Simulation summary

W at the Σ11 STGB (boundary plane (113), tilt axis [1-10]) in fcc Rh, solute in place of Rh, solute density per area 8.35 nm⁻² by DFT-r2SCAN (remark: the solute's site lies off the boundary plane) => min. W-Rh interatomic distance, d_min 2.62 Å, nearest-neighbor W-W distance (shortest) 2.69 Å, tungsten solute charge by Bader partitioning 0.92 e, dilation normal to the GB plane relative to the clean GB 0.07 Å